DFT results

Task: estimate the r2SCAN ΔSCF on r2SCAN+rVV10 geometries result for an O atom (bonded to C; 4.2 Å above the adsorbate-free surface's top heavy atom; one of 3 alike) of intact adsorbed Mo(CO)6 on bare Si(100) in the p(2×2) buckled-dimer reconstruction (adsorbed at an areal density of 0.85/nm²) (remark: not checked against measurements; at best metastable, as a reacted form is lower; less sure, as electrons probably drifted into a level that the hole pulls down).
Answer: core-level O 1s binding-energy shift (relative to O bonded to C in gaseous hexacarbonylmolybdenum) -1.15 eV and final-state (screening) part of the O 1s shift (relative to O bonded to C in gaseous hexacarbonylmolybdenum) -1.33 eV

Q: What does r2SCAN give for an O atom (bonded to 1 In and 2 Ga; 2.86 Å from the defect) at an O vacancy holding one H (charge -1; as H on metal; the missing O was bonded to 3 In and 1 Ga; nearest metals Zn at 1.4 Å, In at 1.8 Å, In at 2.3 Å, Ga at 3.0 Å and Ga at 3.5 Å) in underdense amorphous InGaZnO4 of density 5.53 g/cm³ (remark: such values missed their lab check; a learned potential made the glass; metals trap two of the electrons, and in HSE06 such forms are almost never as stable as charge +1; includes a lasting rearrangement of the glass)?
A: The ¹⁷O C_Q is 3.61 MHz and the asymmetry ηQ of the quadrupole coupling tensor is 0.44.

Task: estimate the PBEsol on HSE06 geometries result for the mean line of the regular Si atoms inside the Si in a stack of SiO2 on Si(110) (model 2) (remark: one small model of the interface; the frozen core made Si's shifts 12% too large in test molecules).
Answer: standard deviation of the initial-state Si 2p core-level shift across atoms 0.09 eV

Q: What does B3LYP-D4/C-PCM give for the first intermediate in the aqueous cleavage of the Si-N bond of SiCl(OH)2-NHSiH3 (a cluster model of nitride with leftover Cl) by H3PO4 (3 further explicit waters, etchant at 1 mol/L, associative path; at this point: adduct)?
A: The d(Si–N) for the bond to the leaving group is 1.704 angstrom.

Task: estimate the scalar-relativistic LDA result for the Li–Lu pair (neutral atoms, isolated) (lowest-lying state found, measured from the free-atom dissociation limit) (remark: not checked against measurements).
Answer: interatomic potential at 0.9 Å 47.78 eV, interatomic potential at 1 Å 30.95 eV, interatomic potential at 1.1 Å 20.14 eV, interatomic potential at 1.2 Å 13.20 eV, interatomic potential at 1.3 Å 8.742 eV and interatomic potential at 1.4 Å 5.870 eV

Q: What does PBEsol ΔSCF on r2SCAN+rVV10 geometries give for a surface Ni atom (bonded to H and 4 Si, and to Si of the adsorbate; 0.2 Å above the adsorbate-free surface's top heavy atom) beside intact adsorbed SiH3(NiPr2) on clean NiSi(010) (Pnma setting, b the shortest axis) (adsorbed at an areal density of 0.89/nm²) (remark: its lab check passed, but had no case like this; the thin slab distorts; the surface is metastable, as it has a lower form; its calibration, in a metal, may not carry over)?
A: The EB(Ni 2p3/2) (EF = 0, calibrated to one experimental line) is 853.76 eV.

Q: What does r2SCAN give for an H atom (neighbours Zn at 1.76 Å (which has 4 O), Zn at 1.88 Å (5 O); nearest O at 2.26 and 2.57 Å) at interstitial H (charge 0; as H on metal; nearest metals Zn at 1.8 Å, Zn at 1.9 Å, Zn at 2.9 Å, Zn at 2.9 Å and Ga at 3.2 Å) in amorphous In-Ga-Zn oxide (In:Ga:Zn = 1:1:4) (remark: a learned potential made the glass; this form is never the stable one in HSE06)?
A: The isotropic hyperfine constant A_iso of ¹H is 808 MHz, the smallest-magnitude eigenvalue of the ¹H hyperfine matrix is 806 MHz, the second-strongest principal hyperfine coupling to the hydrogen-1 nucleus is 808 MHz and the ¹H hyperfine coupling tensor principal component (largest in magnitude) is 809 MHz.

Q: What does LAK on r2SCAN geometries give for an O atom (bonded to 3 In; 3.92 Å from the defect) at an O vacancy holding one H (charge +1; as H on metal; the missing O was bonded to 3 In; nearest metals In at 2.0 Å, In at 2.2 Å, In at 2.2 Å, Ga at 3.0 Å and Zn at 3.1 Å) in amorphous In-Ga-Zn oxide (In:Ga:Zn = 4:2:3) (remark: such values missed their lab check; a learned potential made the glass)?
A: The ¹⁷O C_Q is 5.71 MHz.

Q: What does transition-state theory on optB88-vdW//r2SCAN+rVV10 give for methoxo(methyl)bis(methylcyclopentadienyl)hafnium adsorbed on a full inhibitor layer of acetic acid (bound by AcOH + OH* → C2H3O2* + H2O; 6.7 per nm²), less one molecule per cell, on amorphous HfO2 with 6.7 OH per nm² (1.19 nm² cell, gas at 10 Pa) (remark: not checked against measurements; one patch of a glass that a learned potential made; with estimated vibrations)?
A: The log10(equilibrium coverage) of the molecularly adsorbed species at 250 °C, as a fraction of sites and with reactions neglected is -5.8.

Q: What does HSE06 give for the point defect Zr_Si in β-Si3N4?
A: The nearest-neighbor Zr-N distance (charge state -4) is 1.92 angstrom and the off-centre displacement of the Zr atom at charge -4 is 0.58 angstrom.

Q: What does ωB97M-V/SMD//B3LYP-D4 with no outer waters give for aqueous [Pb(C6H4N3)(H2O)5]⁺ (roughly pentagonal pyramidal, singlet, ligand bound by 1 ring N; ligand, in any protonation state: benzotriazole)?
A: The Pb partial atomic charge (IAO) is 1.27 e, the intrinsic atomic orbital charge on the benzotriazole ligand is -0.59 e, the average IAO charge per water ligand is 0.06 e and the partial charge on the most positive H atom from intrinsic atomic orbital analysis is 0.420 e.

Task: estimate the HSE06 ΔSCF on r2SCAN+rVV10 geometries result for a Hf atom (in Cl3Hf; bonded to 3 Cl, and to 3 O of the surface) of the adsorbed product of the step O-H* + HfCl4 → O-HfCl3* + HCl on OH-covered β-Ga2O3(010) (terminal hydroxyl density 5.8 nm⁻², bridging hydroxyl density 5.8 nm⁻²) (adsorbed at an areal density of 0.73/nm²) (remark: not checked against measurements; the product may have lower forms; less sure for a transition metal in a compound).
Answer: Hf 4f7/2 XPS peak shift in binding energy, referenced to Hf with 4 bonded Cl neighbours in HfCl4 vapour -1.83 eV

Task: estimate the RPBE ΔSCF on r2SCAN+rVV10 geometries result for an N atom (bonded to 2 H and C, and to Ru of the surface; donating an H bond to O) of intact adsorbed aniline on Ru(0001), with a quarter layer of O in hcp hollows (2×2) (coverage 0.99 per nm²) (remark: its lab check passed, but had no case like this).
Answer: EB(N 1s) (EF = 0, calibrated to one experimental line) 399.96 eV

Q: What does r2SCAN+rVV10 give for one HF molecule in a-SiBCN (8 at.% H, Si28B24N54C8H10 supercell) (most favorable site in one cell, center to nearest glass atom 2.51 Å before insertion, shortest contact after insertion 1.53 Å for H–N) (remark: not checked against measurements; the glass is a bond-switching model; for the intact gas, which may also react with the glass)?
A: The ΔE_sol (free gas → dissolved state, negative if exothermic) is -0.91 eV and the zero-point correction to the dissolution energy is 0.05 eV.

Task: estimate the r2SCAN result for a Zn atom (neighbours O at 1.93, 2.03, 2.05 and 2.14 Å; H at 1.79 Å; nearest metal Zn at 2.88 Å; 1.79 Å from the defect) at interstitial H (charge -1; as H on metal; nearest metals Zn at 1.8 Å, In at 1.8 Å, Zn at 3.0 Å, Ga at 3.0 Å and In at 3.0 Å) in amorphous InGaZnO_x (In/Ga/Zn molar ratio 2/1/2) (remark: such values missed their lab check; a learned potential made the glass; usually not the lowest form at this charge; includes a lasting rearrangement of the glass).
Answer: C_Q (e²qQ/h) of ⁶⁷Zn 19.4 MHz and asymmetry ηQ of the quadrupole coupling tensor 0.80

Q: What does rev-vdW-DF2//r2SCAN+rVV10 give for HCN adsorbed on hydroxylated α-cristobalite SiO2(101) with 4.9 single Si–OH groups per nm² (molecular adsorption, coverage 0.61 nm⁻²) (remark: the same calculation in r2SCAN+rVV10 missed its lab check)?
A: The electronic adsorption energy ΔE_ads, exothermic negative is -0.56 eV.

Q: What does ωB97M-V//ωB97X-D3(BJ) give for the dissociation of gas-phase TiCl3(NCO)⁺ into TiCl2(NCO)⁺ and Cl (remark: not checked against measurements)?
A: The dissociation energy at 0 K is 1.63 eV.

Q: What does HISS give for N on O's site in amorphous In-Zn oxide (In:Zn = 1:5) (at an O site originally bonded to Zn at 1.94 Å, Zn at 1.96 Å, Zn at 1.96 Å, Zn at 2.03 Å, Fermi level at the conduction band minimum, against ½N2 and ½O2) (remark: a learned potential made the glass; not checked against measurements, and a related check on crystals missed; one site in one model)?
A: The energy required to form the defect in charge state +1 is 6.35 eV and the energy required to form the defect in charge state -1 is 3.87 eV.

Q: What does PBEsol give for O interstitial in an Pt(111)/amorphous HfO2/Pt(111) stack (at interface 2, 1.9 Å away from the last atomic plane of the electrode, 9.9×10¹³ cm⁻²) (remark: one site in one model; includes a wider rearrangement of the stack; not checked against measurements)?
A: The formation energy with EF at the electrode Fermi level, relative to O2 molecules is -1.55 eV.

Task: estimate the optB88-vdW//r2SCAN+rVV10 result for the reaction Mo(MeCp)(CO)2(NO) → Mo(MeCp)(CO)2* + NO* (Mo(MeCp)(CO)2(NO) = dicarbonyl(methylcyclopentadienyl)(nitrosyl)molybdenum) on clean C54-TiSi2(001) surface (1.57 nm² surface unit cell) (remark: r2SCAN+rVV10 missed its lab check on barriers; from a constrained structure, not a true saddle; the adsorbed molecule has a nearly broken bond; the slab has a lower form).
Answer: energy barrier with respect to the adsorbed state 0.24 eV

Q: What does TASK on r2SCAN geometries give for 4H-SiC (P63mc) with As on 0.781% of the Si sites (3.8×10²⁰ cm⁻³) (periodic array of neutral dopants, site beside 4 C (quasi-cubic), at the undoped r2SCAN lattice, site symmetry 3m, no spin-orbit coupling) (remark: the same calculation in HSE06 missed its lab check; another form is close in energy, and other methods may prefer it)?
A: The calculated Eg(doped) − Eg(undoped), taken between host-like band edges is -0.028 eV.

Task: estimate the LC-ωPBE-D3(BJ)/SMD//B3LYP-D4 result for Si–O bond scission by HF(aq) at Si(OH)2-O in the Si(OH)2O(SiH2O) ring model of strained SiO2 (with 3 extra explicit water molecules and 1 M etchant, via an associative route) (remark: this method missed its lab check).
Answer: complexation free energy at 25 °C (reactant complex minus separated reactants) 18.5 kJ mol⁻¹, ΔG of TS1 for Si-F bond formation at 25 °C with respect to the separate reactants 33.4 kJ mol⁻¹, G(adduct intermediate) − G(separated reactants) at 25 °C -15.8 kJ mol⁻¹ and G_rel of the product complex (25 °C, reference: infinitely separated reactants) -98.4 kJ mol⁻¹

Q: What does LAK on r2SCAN geometries give for a Zn atom (bonded to 4 O; 3.38 Å from the defect) at an O vacancy (charge +2; the missing O was bonded to 1 Ga and 2 Zn; nearest metals Zn at 2.0 Å, Ga at 2.0 Å, Zn at 2.5 Å, Zn at 3.2 Å and Ga at 3.2 Å) in gallium zinc oxide (amorphous, 1 Ga per 5 Zn) (remark: such values missed their lab check; a learned potential made the glass; the sign means little, as η is near 1)?
A: The C_Q (e²qQ/h) of ⁶⁷Zn is -39.2 MHz.

Task: estimate the ωB97M-V//ωB97X-D3(BJ) result for gaseous SH(NEt2) (name: (diethylamido)hydridosulfur) (remark: not checked against measurements).
Answer: IE_v 8.89 eV, ionization energy (adiabatic) 7.55 eV and adiabatic EA with the anion optimized to a complex of weakly interacting fragments 0.19 eV

Q: What does G₀W₀@r2SCAN + r2SCAN relaxation energies give for the point defect Mo_B in c-BN (remark: less sure for a partly filled d or f shell; the host's gap may be too narrow; a doubtful quasiparticle; not converged with the cell's size; not checked against measurements)?
A: The (0/-1) level relative to the valence band maximum is 6.11 eV.

Q: What does detailed balance with unit sticking on RPBE//rev-vdW-DF2 give for BH2OC(CF3)(CHC(CF3)(O)) on Ir(211) (remark: the same calculation in rev-vdW-DF2 missed its lab check on binding energies; a bond is so stretched that an adsorbate may be little more than its pieces; some starts fell apart, so it may be short-lived)?
A: The log10 k_des (s⁻¹) at 200 °C is 5.8, the log10 k_des (s⁻¹) at 300 °C is 8.0 and the log10 k_des (s⁻¹) at 400 °C is 9.4.

Task: estimate the B3LYP-D4/C-PCM result for the intermediate in the aqueous cleavage of the Sn-O bond of Sn(OH)3-OSn(OH)2CH3 (a cluster model of a tin-oxo resist) by HCl (3 further explicit waters, etchant at 1 mol/L, its parts already together, a path on which the metal first binds the new group; at this point: with the bond whole and a new group other than water on the metal).
Answer: d(Sn–O) for the bond to the leaving group 2.221 angstrom, tin–chlorine distance in the new bond 2.456 angstrom and ∠(new bond, bond to LG) 89 degrees

Task: estimate the DD-PBE0 on HSE06 geometries result for the point defect La_Zr in ordered Hf0.5Zr0.5O2 (Pc, #7) (polar orthorhombic phase, Hf and Zr in alternate (001) planes, charge +2, spin 3/2, about C1 symmetry, nucleus: Zr with 7 O at 2.01 to 2.26 Å, 2.2 Å from the atom with the most spin) (remark: a lower, rearranged state exists; the ground state is unsure; the defect's images may have set the spin's place).
Answer: ⁹¹Zr quadrupole coupling constant CQ 31.6 MHz and Voronoi spin population of the atom -0.025 electrons

Task: estimate the HSE06 result for the point defect Ru_Pb in Pb2ZrTiO6 (R3m, #160) (Wyckoff 3a site, 9-fold coordinated by O, mean neighbour distance 2.77 Å) (remark: this charge state isn't settled).
Answer: nearest-neighbor Ru-O distance (charge state +5) 1.60 angstrom, off-centre displacement of the Ru atom at charge +5 0.97 angstrom, nearest-neighbor Ru-O distance (charge state +4) 1.60 angstrom, off-centre displacement of the Ru atom at charge +4 0.98 angstrom, nearest-neighbor Ru-O distance (charge state +1) 1.94 angstrom and off-centre displacement of the Ru atom at charge +1 1.31 angstrom

Q: What does LAK on r2SCAN geometries give for a Zn atom (bonded to 4 O; 3.44 Å from the defect) at interstitial H (charge -1; as H on metal; nearest metals Zn at 1.7 Å, In at 2.0 Å, In at 2.8 Å, In at 3.0 Å and Zn at 3.1 Å) in amorphous InGaZnO_x (In/Ga/Zn molar ratio 5/1/6) (remark: such values missed their lab check; a learned potential made the glass; usually not the lowest form at this charge)?
A: The C_Q (e²qQ/h) of ⁶⁷Zn is 17.2 MHz.

Q: What does harmonic transition-state theory on RPBE//rev-vdW-DF2 give for the elementary step Si2H6(ads) + Br(ads) → SiH3SiH2(ads) + HBr(ads) on the Si-terminated (10-12) surface of TaSi2 (remark: an adsorbate has partly split)?
A: The log10 of the forward rate constant in s⁻¹ at 200 °C, per site at unit coverages is 0.6, the log10 of the forward rate constant in s⁻¹ at 300 °C, per site at unit coverages is 3.0 and the log10 of the forward rate constant in s⁻¹ at 400 °C, per site at unit coverages is 4.6.

Task: estimate the RPBE//rev-vdW-DF2 result for COH(a) → CO(a) + H(a) on the Mo(321) facet.
Answer: ETS − EIS, with the adsorbed reactant as initial state 0.49 eV